| Compound | Symmetry | Case | Functional | Remark | Isotropic hf interaction constant a of ⁶⁹Ga [MHz] | Ga-69 dipolar hyperfine constant A<sub>dip</sub> (A∥ = A<sub>iso</sub> + 2A_dip) [MHz] |
|---|---|---|---|---|---|---|
| wurtzite GaN | - | F at an interstitial site adjacent to a Zn dopant on a Ga site, charge -1, spin 1/2, about Cs symmetry, nucleus: Ga with 4 N at 1.95 to 1.96 Å, 2.68 Å from the atom with the most spin | r2SCAN on HSE06 geometries | the isotropic part lacks core polarization; in a test radical the isotropic part was over 25% off the all-electron value | -27.8 | 0.67 |
| beta-Ga2O3 | C2/m | Sb on Ga's site, charge +1, spin 1/2, on the Ga site with 6 O at a mean 2.00 Å, about Cs symmetry, nucleus: Ga with 4 O at 1.82 to 1.89 Å, 3.51 Å from the atom with the most spin, mean of 3 alike | PBEsol on HSE06 geometries | this charge is never the stable one; the isotropic part lacks core polarization | 43.5 | 1.28 |
| cubic GaP | - | P vacancy defect adjacent to a Mg dopant on a Ga site, charge -1, spin 1/2, about Cs symmetry, nucleus: Ga with 3 P at 2.38 to 2.41 Å, with the most spin | DD-PBE0 on HSE06 geometries | the isotropic part lacks core polarization | 1732 | 67.2 |
| diamond cubic Si | Fd-3m | Au on Si's site next to Ga on Si's site, charge 0, spin 1, about C3v symmetry, nucleus: Ga with 3 Si at 2.39 Å and 1 Au at 2.66 Å, part of the defect, 2.66 Å from the atom with the most spin | r2SCAN on HSE06 geometries | the ground state is unsure; the isotropic part lacks core polarization; in a test radical the isotropic part was over 25% off the all-electron value | -21.3 | -1.82 |
| alpha-Al<sub>2</sub>O<sub>3</sub> | R-3c | Cu at an interstitial site adjacent to a Ga dopant on an Al site, charge 0, spin 1/2, about C3 symmetry, nucleus: Ga with 3 O at 1.91 to 1.92 Å and 1 Cu at 2.10 Å, part of the defect and with the most spin | HSE06 hybrid DFT | this charge is never the stable one; the isotropic part lacks core polarization | 5852 | 51.8 |
| zinc-blende GaAs | - | Ga vacancy defect adjacent to a Te dopant on an As site, charge 0, spin 1, about C3v symmetry, nucleus: Ga with 4 As at 2.44 to 2.47 Å, 2.44 Å from the atom with the most spin, mean of 3 alike | DD-PBE0 on HSE06 geometries | the ground state is unsure; probably depends on the cell's size; the isotropic part lacks core polarization | -15.7 | 1.06 |